Simulation summary

[PBEsol] ordered AgCl₀.₈Br₀.₂ (space group C2/m, monoclinic): lowest optical phonon at the zone centre (negative if imaginary) = 32.45 cm⁻¹
[PBEsol] tetragonal rutile SnO₂, +2% equibiaxial strain in (110), other strain components zero: lowest optical phonon at the zone centre (negative if imaginary) = 127.4 cm⁻¹
[SevenNet-0 (machine-learned potential)] Ba2RuSnO6 (space group P4/mmm) (remark: not the ground state): lowest optical phonon at the zone centre (negative if imaginary) = 81.87 cm⁻¹
[PBEsol] InGaAsP (space group Pmn2₁, orthorhombic): lowest optical phonon at the zone centre (negative if imaginary) = 60.13 cm⁻¹
[PET-OMAD-S (machine-learned potential)] Lu₃ZrN₄ (space group Pm-3m, cubic): lowest optical phonon at the zone centre (negative if imaginary) = 144.5 cm⁻¹
[MACE-MPA-0+D3(BJ) (machine-learned potential)] LaAgTi₂O₆ (space group P4/mmm, tetragonal): lowest optical phonon at the zone centre (negative if imaginary) = 55.37 cm⁻¹
[PBEsol] ordered Ge₀.₂₅Si₀.₇₅O₂ (space group Immm, orthorhombic), external pressure of 8 GPa: lowest optical phonon at the zone centre (negative if imaginary) = 187.4 cm⁻¹
[LDA] MgCdPI (space group P3m1), -1% biaxial strain in the (0001) plane: lowest optical phonon at the zone centre (negative if imaginary) = 30.51 cm⁻¹
[PBE] TaRu₂Al (space group P4/mmm, tetragonal): lowest optical phonon at the zone centre (negative if imaginary) = 133.4 cm⁻¹
[MACE-MPA-0 (machine-learned potential)] zinc-blende Si₀.₅Ge₀.₅ (space group F-43m, cubic), biaxial ε∥ = +1%, (001) plane: lowest optical phonon at the zone centre (negative if imaginary) = 307.2 cm⁻¹
[PET-MAD-S 1.6+D3(BJ) (machine-learned potential)] cubic perovskite CsCaCl3 (space group Pm-3m), +3% biaxial strain in the (110) plane: lowest optical phonon at the zone centre (negative if imaginary) = 39.16 cm⁻¹
[PET-MAD-S 1.6 (machine-learned potential)] NaYF₄ (space group R-3m, rhombohedral), +1.5% uniaxial deformation along [0001], cell otherwise fixed: lowest optical phonon at the zone centre (negative if imaginary) = 110.1 cm⁻¹
[PBE] YScN₂ (space group P4/mmm, tetragonal), +1.8% shear, axes [001] and [110]: lowest optical phonon at the zone centre (negative if imaginary) = -155.1 cm⁻¹
[PET-OMat-S (machine-learned potential)] Mg2Pb (space group Fm-3m), -1% uniaxial strain along [110]: lowest optical phonon at the zone centre (negative if imaginary) = 159.4 cm⁻¹
[PET-OMAD-S (machine-learned potential)] Ag2CuSb (space group Pmn21): lowest optical phonon at the zone centre (negative if imaginary) = 50.47 cm⁻¹
[PBE] SrC₂ (space group I4/mmm, tetragonal), lattice parameters set to CaC₂ values: lowest optical phonon at the zone centre (negative if imaginary) = 238.1 cm⁻¹, mean electronic relative permittivity = 4.059
[r2SCAN+D3(BJ)-ATM] antifluorite Rb₂Se (space group Fm-3m, cubic), +2.4% equibiaxial strain in (110), other strain components zero: lowest optical phonon at the zone centre (negative if imaginary) = 72.97 cm⁻¹, mean electronic relative permittivity = 3.086, long-wavelength refractive index (mean over directions) = 1.757
[PBEsol] ordered Hg₀.₅Zn₀.₅Se (space group P3m1, trigonal), lattice parameters set to HgZnS₂ values: lowest optical phonon at the zone centre (negative if imaginary) = -25.41 cm⁻¹
[PBEsol] L10 NiFe, external pressure of 6 GPa: lowest optical phonon at the zone centre (negative if imaginary) = 222.1 cm⁻¹
[PBEsol] L12 Ni₃Ge, lattice parameters set to Ni₃Mn values: lowest optical phonon at the zone centre (negative if imaginary) = 179.7 cm⁻¹
[SevenNet-l3i5 (machine-learned potential)] SrCd2P2 (space group P-3m1): lowest optical phonon at the zone centre (negative if imaginary) = 72.80 cm⁻¹
[PBE] ScBiAl₂O₆ (space group R3, rhombohedral): lowest optical phonon at the zone centre (negative if imaginary) = 126.4 cm⁻¹, mean electronic relative permittivity = 5.241, long-wavelength refractive index (mean over directions) = 2.289, birefringence (extraordinary less ordinary index) = -0.023
[PBEsol] YbC6 (space group P63/mmc), -1.5% biaxial strain in the (0001) plane: lowest optical phonon at the zone centre (negative if imaginary) = 57.95 cm⁻¹
[PBE] marcasite-type RuSb2 (space group Pnnm), -0.75% biaxial strain in the (100) plane: lowest optical phonon at the zone centre (negative if imaginary) = 84.07 cm⁻¹